DFT results

Within PET-OMat-S (machine-learned potential), MoSi2C3 [P3m1] (+0.5% biaxial strain in the (0001) plane) is found to have a strain energy per atom of 0.821 meV atom⁻¹ and a mean in-plane stress (negative in compression) of 2.229 GPa.
Within GGA-PBEsol, La2Cl3Br3 [Pm, no. 6] (+1.8% shear strain between [010] and [001]) is found to have a strain energy per atom of 0.714 meV atom⁻¹ and a σ_shear of 0.458 GPa.
In2GaAlO4 [P-31m, no. 162] (-1% biaxial strain in the (0001) plane) was studied in PET-OMAD-S (machine-learned potential), where its strain energy per atom equals 2.884 meV atom⁻¹ and its mean in-plane stress (negative in compression) equals -3.883 GPa.
SnSe2O6 [Pa-3] (+1.5% uniaxial strain along [001], other dimensions held) was studied in r²SCAN, where its strain energy per atom equals 0.266 meV atom⁻¹ and its uniaxial stress (+ tensile, − compressive) equals 0.828 GPa.
AgInCl4 [C2/m] (-0.75% biaxial strain in the (100) plane) was studied in PET-OMAD-S+D3(BJ) (machine-learned potential), where its strain energy per atom equals 0.499 meV atom⁻¹ and its mean in-plane stress (negative in compression) equals -0.474 GPa.
Within MACE-MPA-0 (machine-learned potential), lanthanum yttrium oxide [P3m1, no. 156] (-2% uniaxial strain along [0001]) is found to have a strain energy per atom of 1.835 meV atom⁻¹ and a uniaxial stress (+ tensile, − compressive) of -1.909 GPa.
Ruddlesden-Popper Sr3Fe2O6 [I4/mmm] (+1.2% biaxial strain in the (110) plane) was studied in rigid-ion Morse (force field), where its strain energy per atom equals 2.979 meV atom⁻¹ and its mean in-plane stress (negative in compression) equals 2.792 GPa.
Within GGA-PBEsol, PbGe5 [P2_1, no. 4] (+2% biaxial strain in the (001) plane) (remark: doubtful) is found to have a strain energy per atom of 5.375 meV atom⁻¹.
FeCoB2 [Pmn2_1, no. 31] (+3% uniaxial strain along [010], other dimensions held) was studied in GGA-PBEsol (remark: doubtful), where its strain energy per atom equals 7.886 meV atom⁻¹.
A 2D slab of PbSn3O4 (-1.2% uniaxial strain along a shortest lattice vector) was studied in GGA-PBEsol, where its strain energy per atom equals 0.212 meV atom⁻¹ and its 2D uniaxial stress σ (positive in tension) equals -0.131 N/m.
Within PET-OMat-S (machine-learned potential), a sheet of WMoSe3Te (+0.75% uniaxial strain along a shortest lattice vector) is found to have a strain energy per atom of 0.520 meV atom⁻¹ and a 2D uniaxial stress σ (positive in tension) of 0.668 N/m.
zinc indium selenide [I-4, no. 82] (+2% biaxial strain in the (001) plane, other dimensions held) was studied in GGA-PBEsol, where its strain energy per atom equals 4.765 meV atom⁻¹ and its mean in-plane stress (negative in compression) equals 1.370 GPa.
Within LDA, YCd4PO4 [P4/mmm] (+0.8% biaxial strain in the (001) plane) is found to have a strain energy per atom of 1.566 meV atom⁻¹ and a mean in-plane stress (negative in compression) of 1.951 GPa.
GeSi2N4 [Pm] (-2% uniaxial strain along [001]) was studied in SevenNet-0+D3(BJ) (machine-learned potential), where its strain energy per atom equals 3.461 meV atom⁻¹ and its uniaxial stress (+ tensile, − compressive) equals -4.970 GPa.
MgZnO2 [Pmc2_1, no. 26] (+1.6% uniaxial strain along [100], other dimensions held) was studied in rigid-ion Morse (force field), where its strain energy per atom equals 1.766 meV atom⁻¹ and its uniaxial stress (+ tensile, − compressive) equals 2.953 GPa.
Sn2SeTe [Cm, no. 8] (-1.5% uniaxial strain along [001]) was studied in rSCAN, where its strain energy per atom equals 1.026 meV atom⁻¹ and its uniaxial stress (+ tensile, − compressive) equals -0.676 GPa.
Al7Te10 [R32] (+0.5% biaxial strain in the (10-10) plane) was studied in GGA-PBEsol, where its strain energy per atom equals 0.197 meV atom⁻¹ and its mean in-plane stress (negative in compression) equals 0.237 GPa.
h-BN-type magnesium oxide (+2.25% uniaxial strain along [0001]) was studied in rigid-ion Morse (force field), where its strain energy per atom equals 3.229 meV atom⁻¹ and its uniaxial stress (+ tensile, − compressive) equals 3.916 GPa.
In6AlAs4Sb3 [R3m, no. 160] (+2% biaxial strain in the (0001) plane) was studied in GGA-PBE, where its strain energy per atom equals 7.130 meV atom⁻¹ and its mean in-plane stress (negative in compression) equals 1.745 GPa.
Within GGA-PBE, wurtzite aluminum nitride (+0.75% uniaxial strain along [11-20]) is found to have a strain energy per atom of 0.567 meV atom⁻¹ and a uniaxial stress (+ tensile, − compressive) of 2.316 GPa.
CoNi3Si4 [Pm, no. 6] (+1% uniaxial strain along [010]) was studied in CHGNet 0.3.0 (machine-learned potential) (remark: doubtful: it relaxed to a cell whose proportions differ from the given one's by over 8%), where its strain energy per atom equals 0.207 meV atom⁻¹ and its uniaxial stress (+ tensile, − compressive) equals 0.695 GPa.
AlVC2 [P3m1] (+1% biaxial strain in the (0001) plane) was studied in PET-OMat-S (machine-learned potential), where its strain energy per atom equals 2.653 meV atom⁻¹ and its mean in-plane stress (negative in compression) equals 3.656 GPa.
Within PET-OMAD-S (machine-learned potential), La2Al3In [Pmm2, no. 25] (+2% biaxial strain in the (001) plane) is found to have a strain energy per atom of 5.434 meV atom⁻¹ and a mean in-plane stress (negative in compression) of 1.737 GPa.
Within LDA, Mg2ZnO3 [P-3m1, no. 164] (+2% uniaxial strain along [0001], other dimensions held) is found to have a strain energy per atom of 3.929 meV atom⁻¹ and a uniaxial stress (+ tensile, − compressive) of 6.807 GPa.